With HSE06 (relaxed in HSE06), we obtain for H_i in a-In-Zn-O (In:Zn = 1:3) (model 5 (153 atoms/cell)) (remark: a learned potential made the glass; the activation energy is too high, to judge by measurements; the highest saddle's energy is only estimated) a long-range migration barrier from the deepest site (charge +1) of 1.44 eV. With a collision-limit estimate on PBE0-D3(BJ), we obtain for the gas-phase reaction Ag(hfac)(C2H4) → Ag(hfac) + C2H4 (hfac: hexafluoroacetylacetonato) (remark: not checked against measurements) a log10 of an upper bound on the high-pressure rate constant in s⁻¹ (200 °C) of 5.2, a log10 of an upper bound on the high-pressure rate constant in s⁻¹ (300 °C) of 7.5 and a log10 of an upper bound on the high-pressure rate constant in s⁻¹ (400 °C) of 9.0. Calculations on a near-interface Ge dangling-bond defect backed by one Ge and two Si at SiO2 on relaxed Si0.25Ge0.75(001) (0.9 Å into the Si0.25Ge0.75 from interface 1, total charge +1, reaction: Ge-H + H on an anion → bare Ge + H2) with HSE06 hybrid DFT (remark: one path at one site in one model; the reactants have a lower arrangement; this method missed its lab check) yield an energy of the initial state relative to the neutral dangling bond alone, H2 in the gas and a hole at the valence edge of Si0.25Ge0.75 of 0.53 eV. With r2SCAN on HSE06 geometries, we obtain for B_Si in 3C-SiC (F-43m) (3C polytype, charge 0, spin 1/2, about C3v symmetry, nucleus: C with 1 B at 1.65 Å and 3 Si at 1.91 Å, 3.12 Å from the atom with the most spin, mean of 3 alike) a net spin on the atom (in its Voronoi cell) of 0.035 electrons. Calculations on a Ga atom (neighbours O at 1.83, 1.88 and 1.90 Å; H at 1.56 Å; nearest metal Zn at 2.95 Å; 1.56 Å from the defect) at an O vacancy holding two H (charge +2; as one H on metal and a hydroxyl; the missing O was bonded to 2 Ga and 2 Zn; nearest metals Ga at 1.8 Å, Zn at 2.6 Å, Zn at 2.9 Å, Ga at 3.0 Å and Zn at 3.1 Å) in amorphous Ga-Zn oxide (Ga:Zn = 1:1) with r2SCAN ΔSCF (remark: not checked against measurements; a learned potential made the glass; without the cell's charged background, about 0.2 eV higher per unit of positive charge) yield a core-level Ga 2p binding-energy shift (relative to its element's mean in the defect-free film) of 0.07 eV. Calculations on monoclinic (P21/c) Hf0.5Zr0.5O2 with Si on 6.25% of the cation sites (clamped to the polar phase's (111) plane at -3% biaxial strain, in its own lowest orientation, one quasi-random Hf15Zr15Si2O64 cell) with DFT (PBEsol) (remark: not checked against measurements; the monoclinic phase is strongly distorted) yield a mean static permittivity (at fixed strain) of 21.8, a static permittivity normal to the film (at fixed strain, with its long axis at about 55° to the film's normal, its twofold axis at about 55° to the film's normal and the normal within its acute angle) of 20.1, a mean optical permittivity of 5.05, a lowest principal static permittivity (at fixed strain) of 16.6, a middle principal static permittivity (at fixed strain) of 21.1 and a highest principal static permittivity (at fixed strain) of 27.7. Calculations on the reaction Al(N(CH3)2)(iPr-amd)* → Al(iPr-amd)* + N(CH3)2* on Al-terminated θ-CuAl2(001) (iPr-amd: N,N'-diisopropylacetamidinate) with harmonic transition-state theory on r2SCAN+rVV10//rev-vdW-DF2 (remark: the same calculation in rev-vdW-DF2 missed its lab check on barriers) yield a log10 of the forward rate constant in s⁻¹ (200 °C) of 1.3, a log10 of the forward rate constant in s⁻¹ (300 °C) of 3.5, a log10 of the forward rate constant in s⁻¹ (400 °C) of 5.1 and a log10 of the backward rate constant in s⁻¹ (300 °C, per site at unit coverages) of 6.7. Calculations on the gas-phase ion-pair formation e⁻ + CF3CHFCF3 → i-C3F7⁺ + H⁻ + e⁻ (parent molecule: 1,1,1,2,3,3,3-heptafluoropropane) with ωB97M-V//ωB97X-D3(BJ) (remark: not checked against measurements) yield a thermochemical threshold energy at 0 K of 13.48 eV. With ωB97M-V//ωB97X-D3(BJ), we obtain for the gas-phase dissociation AsH2Me⁺ → AsH2 + CH3⁺ (remark: not checked against measurements) a dissociation energy at 0 K of 3.42 eV. Calculations on one N atom replacing one O atom in amorphous In-Ga-Zn oxide (In:Ga:Zn atomic ratio 1:1:2) (O site, original bond lengths 1.88 Å (Ga) and 2.02, 2.07, 2.08 Å (Zn), Fermi energy at the CBM, relative to ½N2 and ½O2) with HISS (remark: a learned potential made the glass; not checked against measurements, and a related check on crystals missed; one site in one model; may include the glass's own relaxation) yield a formation energy (charge +1) of 6.85 eV. With r2SCAN meta-GGA, we obtain for hexagonal NbSi2 (remark: not checked against measurements) a Fermi surface area summed over both spins of 15.1 Å⁻², a mean Fermi velocity of 4.92 ×10⁵ m/s and a density of states at the Fermi level of 0.331 states/(eV atom). With HSE06 on r2SCAN geometries, we obtain for an O atom (bonded to 3 Zn; 3.33 Å from the defect) at an O vacancy holding one H (charge +1; as H on metal; the missing O was bonded to 3 In and 1 Zn; nearest metals Zn at 2.1 Å, In at 2.1 Å, In at 2.6 Å, In at 3.1 Å and In at 3.2 Å) in amorphous In-Zn oxide (In:Zn = 1:2) (remark: such values missed their lab check; a learned potential made the glass) a quadrupole coupling C_Q of ¹⁷O of 5.06 MHz. Calculations on Sn_B in cubic BAs (F-43m) (defect charge +1, carrier-phonon scattering not included) with HSE06 (partly with r2SCAN force constants) + T-matrix and Boltzmann transport (remark: the same calculation in r2SCAN missed its lab check on dopants that give free carriers; from a small supercell, whose images affect the defect strongly) yield a threshold defect concentration (lowering the lattice thermal conductivity at 300 K by 10%) of 4.4e+17 cm⁻³ and a threshold defect concentration (lowering the lattice thermal conductivity at 300 K by 50%) of 4.8e+18 cm⁻³. With LAK + Landauer transport, we obtain for the bcc Mo(110) / FeB-type TiSi(010) junction (listed from the bottom up, matched at 14:3 surface cells, strained by up to 1.6%, each crystal's close-packed rows turned from the last one's by 1°) (remark: the same calculation in r2SCAN missed its lab check on sharp joins of pure metals; an idealized interface; a lower structure may exist) a specific resistance of 5.29 fΩ m², a mean electron reflection probability (incident from the lower Mo) of 88.6 %, a mean electron reflection probability (incident from the upper TiSi) of 47.2 % and a Landauer conductance per area of 0.1284 ×10¹⁵ S/m². Calculations on the aqueous cleavage of the Si-Si bond of Si(OH)2F-SiH3 (a cluster model of silicon) by HF (3 further explicit waters, etchant at 1 mol/L, an alternative to the lowest path found, associative path) with PBE0-D3(BJ)/SMD//B3LYP-D4 (remark: this method missed its lab check) yield a Gibbs energy barrier at 25 °C (largest rise from the reactants or any minimum reached first) of 87.4 kJ/mol. With CCSD(T)//PBE0-D3(BJ), we obtain for the gas-phase reaction MnCp2 + NH3 → MnCp(NH2) + CpH (remark: not checked against measurements; a ground state's spin is unsure) a reaction enthalpy at 298 K of 75.9 kJ/mol.